Simulation summary

Crystal & Case & Method & Remark & Result \\
\hline
amorphous indium gallium zinc oxide with an atomic ratio of In:Ga:Zn = 1:1:4 & O atom (bonded to 4 Zn; 3.00 Å from the defect) at an O vacancy holding one H (charge -1; as H on metal; the missing O was bonded to 1 Ga and 2 Zn; nearest metals Zn at 1.6 Å, Zn at 1.7 Å, Zn at 2.1 Å, Zn at 2.2 Å and Zn at 3.3 Å) & r²SCAN & such values missed their lab check; a learned potential made the glass; it may ionize in a larger cell; metals trap two of the electrons, and in HSE06 such forms are almost never as stable as charge +1; includes a lasting rearrangement of the glass & ¹⁷O C_Q -1.84 MHz; EFG asymmetry parameter η 0.47 \\
amorphous indium gallium zinc oxide with an atomic ratio of In:Ga:Zn = 2:1:2 & O atom (bonded to 3 In and 1 Zn; 3.10 Å from the defect) at an O vacancy (charge +2; the missing O was bonded to 2 Ga and 1 Zn; nearest metals Zn at 2.1 Å, Ga at 2.3 Å, Ga at 2.8 Å, Zn at 3.1 Å and In at 3.1 Å) & LAK on r2SCAN geometries & such values missed their lab check; a learned potential made the glass & ¹⁷O C_Q 2.99 MHz \\
glassy Ga$_2$O$_3$ & O atom (bonded to 3 Ga; 2.89 Å from the defect) at interstitial H (charge -1; as a hydroxyl; nearest metals Ga at 2.5 Å, Ga at 2.5 Å, Ga at 2.8 Å, Ga at 3.0 Å and Ga at 3.0 Å) & LAK on r2SCAN geometries & such values missed their lab check; a learned potential made the glass; metals trap two of the electrons, and in HSE06 such forms are almost never as stable as charge +1; includes a lasting rearrangement of the glass; the sign means little, as η is near 1 & ¹⁷O C_Q 4.79 MHz \\
a-InGaO (In:Ga = 1:2) & O atom (bonded to 2 In and 1 Ga at 1.81 to 2.10 Å), defect-free, melt-quenched sample 1 & r2SCAN with semicore states & such values missed their lab check; a learned potential made the glass & ¹⁷O C_Q 5.00 MHz \\
amorphous indium gallium zinc oxide with an atomic ratio of In:Ga:Zn = 3:1:1 & O atom (bonded to 1 In and 3 Zn; 2.96 Å from the defect) at an O vacancy holding one H (charge -1; as H on metal; the missing O was bonded to 2 In and 1 Zn; nearest metals In at 1.6 Å, In at 2.1 Å, In at 2.2 Å, Zn at 2.6 Å and Zn at 3.1 Å) & HSE06 on r2SCAN geometries & such values missed their lab check; a learned potential made the glass; it may ionize in a larger cell; metals trap two of the electrons, and in HSE06 such forms are almost never as stable as charge +1 & ¹⁷O C_Q -3.57 MHz \\
a-InZnO (In:Zn = 1:2) & O atom (bonded to 1 In and 3 Zn at 1.94 to 2.12 Å) (the 2nd highest in coupling of 3 such), defect-free, melt-quenched sample 1 & HSE06 on r2SCAN geometries & such values missed their lab check; a learned potential made the glass; the sign means little, as η is near 1 & ¹⁷O C_Q -1.75 MHz \\
a-InGaZnO$_4$ (cooling rate 3 K/ps) & O atom (bonded to 1 In and 2 Ga; 3.90 Å from the defect) at interstitial H (charge -1; as a hydroxyl; nearest metals Ga at 2.4 Å, In at 2.5 Å, Zn at 2.6 Å, In at 2.6 Å and Ga at 3.5 Å) & HSE06 on r2SCAN geometries & such values missed their lab check; a learned potential made the glass; metals trap two of the electrons, and in HSE06 such forms are almost never as stable as charge +1; includes a lasting rearrangement of the glass & ¹⁷O C_Q 4.59 MHz \\
a-InGaO (In:Ga = 1:1) & O atom (bonded to 2 In and 2 Ga at 1.94 to 2.42 Å), defect-free, melt-quenched sample 1 & r²SCAN & such values missed their lab check; a learned potential made the glass & ¹⁷O C_Q 2.99 MHz; EFG asymmetry parameter η 0.83 \\
a-InZnO (In:Zn = 1:1) & O atom (bonded to 4 In at 2.09 to 2.25 Å), defect-free, melt-quenched sample 4 & r2SCAN with semicore states & such values missed their lab check; a learned potential made the glass; the sign means little, as η is near 1 & ¹⁷O C_Q 1.94 MHz \\
a-InGaO (In:Ga = 3:1) & O atom (bonded to 2 In and 2 Ga; to 1 In and 2 Ga without the defect; 2.88 Å from the defect) at interstitial H (charge -1; as a hydroxyl; nearest metals In at 2.6 Å, Ga at 2.6 Å, In at 2.8 Å, In at 2.8 Å and In at 3.1 Å) & r²SCAN & such values missed their lab check; a learned potential made the glass; it may ionize in a larger cell; metals trap two of the electrons, and in HSE06 such forms are almost never as stable as charge +1; includes a lasting rearrangement of the glass & ¹⁷O C_Q -1.91 MHz; EFG asymmetry parameter η 0.70 \\
a-InZnO (In:Zn = 1:5) & O atom (bonded to 3 Zn; to 4 Zn without the defect; 3.42 Å from the defect) at interstitial H (charge -1; as H on metal; nearest metals Zn at 1.7 Å, Zn at 1.9 Å, In at 2.5 Å, Zn at 2.6 Å and Zn at 2.7 Å) & HSE06 on r2SCAN geometries & such values missed their lab check; a learned potential made the glass; usually not the lowest form at this charge; the sign means little, as η is near 1 & ¹⁷O C_Q 3.62 MHz \\
amorphous In-Ga-Zn oxide (In:Ga:Zn = 2:1:1) & O atom (bonded to 1 In and 2 Ga at 1.89 to 2.17 Å), defect-free, quenched sample 5 & LAK on r2SCAN geometries & such values missed their lab check; a learned potential made the glass & ¹⁷O C_Q 5.38 MHz \\
a-InZnO (In:Zn = 1:3) & O atom (bonded to 1 In and 3 Zn; 3.27 Å from the defect) at an O vacancy holding two H (charge +2; as one H on metal and a hydroxyl; the missing O was bonded to 1 In and 3 Zn; nearest metals Zn at 1.9 Å, Zn at 1.9 Å, In at 2.4 Å, Zn at 2.5 Å and Zn at 3.0 Å) & LAK on r2SCAN geometries & such values missed their lab check; a learned potential made the glass & ¹⁷O C_Q 3.62 MHz \\
glassy In$_2$O$_3$ & O atom (bonded to 3 In; 2.71 Å from the defect) at an O vacancy holding two H (charge 0; as two H on metals; the missing O was bonded to 4 In; nearest metals In at 1.8 Å, In at 2.4 Å, In at 2.5 Å, In at 3.1 Å and In at 3.7 Å) & LAK on r2SCAN geometries & such values missed their lab check; a learned potential made the glass & ¹⁷O C_Q 4.56 MHz \\
a-InZnO (In:Zn = 5:1) & O atom (bonded to 3 In and 1 Zn at 2.08 to 2.35 Å), defect-free, melt-quenched sample 2 & LAK on r2SCAN geometries & such values missed their lab check; a learned potential made the glass; the sign means little, as η is near 1 & ¹⁷O C_Q 2.13 MHz \\
amorphous In-Ga-Zn oxide (In:Ga:Zn = 2:1:3) & O atom (bonded to 1 In, 2 Ga and 1 Zn at 1.87 to 2.31 Å), defect-free, quenched sample 1 & LAK on r2SCAN geometries & such values missed their lab check; a learned potential made the glass & ¹⁷O C_Q 2.03 MHz \\
a-GaZnO (Ga:Zn = 1:2) & O atom (bonded to 1 Ga and 3 Zn at 1.86 to 2.20 Å), defect-free, melt-quenched sample 2 & r²SCAN & such values missed their lab check; a learned potential made the glass & ¹⁷O C_Q -2.53 MHz; EFG asymmetry parameter η 0.65 \\
amorphous indium gallium zinc oxide with an atomic ratio of In:Ga:Zn = 1:1:2 & O atom (bonded to 3 In at 2.06 to 2.13 Å), defect-free, melt-quenched sample 1 & r2SCAN with semicore states & such values missed their lab check; a learned potential made the glass & ¹⁷O C_Q 4.23 MHz \\
amorphous indium gallium zinc oxide with an atomic ratio of In:Ga:Zn = 2:2:1 & O atom (bonded to 2 In, 1 Ga and 1 Zn; 3.22 Å from the defect) at interstitial H (charge -1; as a hydroxyl; nearest metals Ga at 2.4 Å, In at 2.4 Å, Zn at 2.5 Å, Zn at 2.7 Å and In at 3.1 Å) & r²SCAN & such values missed their lab check; a learned potential made the glass; metals trap two of the electrons, and in HSE06 such forms are almost never as stable as charge +1; includes a lasting rearrangement of the glass & ¹⁷O C_Q 2.61 MHz; EFG asymmetry parameter η 0.87 \\
a-InGaO (In:Ga = 1:5) & O atom (bonded to 1 In and 2 Ga; to 2 In and 2 Ga without the defect; 3.89 Å from the defect) at an O vacancy (charge +2; the missing O was bonded to 1 In and 3 Ga; nearest metals In at 2.0 Å, Ga at 2.2 Å, Ga at 2.4 Å, Ga at 2.8 Å and Ga at 3.3 Å) & LAK on r2SCAN geometries & such values missed their lab check; a learned potential made the glass; includes a lasting rearrangement of the glass & ¹⁷O C_Q 4.39 MHz \\
amorphous indium gallium zinc oxide with an atomic ratio of In:Ga:Zn = 5:1:6 & O atom (bonded to 4 In; 3.24 Å from the defect) at an O vacancy (charge 0; the missing O was bonded to 1 In, 1 Ga and 1 Zn; nearest metals Ga at 1.5 Å, Zn at 1.7 Å, In at 2.4 Å, Zn at 3.2 Å and In at 3.7 Å) & r²SCAN & such values missed their lab check; a learned potential made the glass & ¹⁷O C_Q 3.64 MHz; EFG asymmetry parameter η 0.08 \\
amorphous indium gallium zinc oxide with an atomic ratio of In:Ga:Zn = 4:1:1 & O atom (neighbours Ga at 1.82 Å (which has 4 O), Ga at 1.87 Å (4 O), Zn at 2.05 Å (4 O); 3.23 Å from the defect) at an O vacancy holding one H (charge +1; as H on metal; the missing O was bonded to 1 In and 2 Ga; nearest metals Ga at 1.8 Å, In at 2.3 Å, Ga at 2.7 Å, In at 3.6 Å and In at 3.6 Å) & LAK on r2SCAN geometries & such values missed their lab check; a learned potential made the glass & ¹⁷O C_Q 4.79 MHz; EFG asymmetry parameter η 0.48 \\
amorphous indium gallium zinc oxide with an atomic ratio of In:Ga:Zn = 1:3:2 & O atom (bonded to 3 In and 1 Zn at 1.97 to 2.26 Å), defect-free, melt-quenched sample 4 & HSE06 on r2SCAN geometries & such values missed their lab check; a learned potential made the glass & ¹⁷O C_Q 2.61 MHz \\
amorphous indium gallium zinc oxide with an atomic ratio of In:Ga:Zn = 3:2:1 & O atom (bonded to 2 Ga and 1 Zn; 3.10 Å from the defect) at an O vacancy (charge +2; the missing O was bonded to 3 In and 1 Ga; nearest metals Ga at 2.1 Å, In at 2.3 Å, In at 2.4 Å, In at 2.8 Å and Zn at 2.9 Å) & LAK on r2SCAN geometries & such values missed their lab check; a learned potential made the glass; includes a lasting rearrangement of the glass & ¹⁷O C_Q -3.48 MHz \\
amorphous indium gallium zinc oxide with an atomic ratio of In:Ga:Zn = 2:3:1 & O atom (bonded to 1 In, 1 Ga and 2 Zn; 3.41 Å from the defect) at an O vacancy (charge +2; the missing O was bonded to 1 In, 1 Ga and 1 Zn; nearest metals In at 2.8 Å, Zn at 2.9 Å, Ga at 3.1 Å, In at 3.3 Å and Ga at 3.5 Å) & LAK on r2SCAN geometries & such values missed their lab check; a learned potential made the glass; includes a lasting rearrangement of the glass & ¹⁷O C_Q 1.56 MHz \\
amorphous In-Ga-Zn oxide (In:Ga:Zn = 1:3:6) & O atom (bonded to 2 Ga and 2 Zn at 1.89 to 2.15 Å), defect-free, quenched sample 2 & HSE06 on r2SCAN geometries & such values missed their lab check; a learned potential made the glass & ¹⁷O C_Q 2.93 MHz \\
amorphous Ga-Zn oxide (Ga:Zn = 2:1) & O atom (bonded to 2 Ga and 2 Zn; 2.77 Å from the defect) at an O vacancy (charge 0; the missing O was bonded to 1 Ga and 2 Zn; nearest metals Zn at 1.3 Å, Ga at 1.8 Å, Zn at 2.8 Å, Ga at 3.0 Å and Zn at 3.1 Å) & r²SCAN & such values missed their lab check; a learned potential made the glass; includes a lasting rearrangement of the glass & ¹⁷O C_Q 3.60 MHz; EFG asymmetry parameter η 0.50 \\
amorphous indium gallium zinc oxide with an atomic ratio of In:Ga:Zn = 3:1:2 & O atom (bonded to 1 In, 1 Ga and 1 Zn; 3.92 Å from the defect) at an O vacancy holding one H (charge -1; as H on metal; the missing O was bonded to 3 In; nearest metals In at 1.5 Å, In at 2.2 Å, Ga at 2.5 Å, In at 2.7 Å and In at 3.5 Å) & r²SCAN & such values missed their lab check; a learned potential made the glass; it may ionize in a larger cell; metals trap two of the electrons, and in HSE06 such forms are almost never as stable as charge +1; includes a lasting rearrangement of the glass & ¹⁷O C_Q 5.21 MHz; EFG asymmetry parameter η 0.66 \\
amorphous indium gallium zinc oxide with an atomic ratio of In:Ga:Zn = 4:2:3 & O atom (bonded to 2 In and 1 Zn at 2.03 to 2.21 Å), defect-free, melt-quenched sample 6 & r2SCAN with semicore states & such values missed their lab check; a learned potential made the glass & ¹⁷O C_Q -3.55 MHz \\
a-GaZnO (Ga:Zn = 5:1) & O atom (bonded to 2 Ga at 1.80 to 1.82 Å), defect-free, melt-quenched sample 2 & HSE06 on r2SCAN geometries & such values missed their lab check; a learned potential made the glass & ¹⁷O C_Q 5.13 MHz \\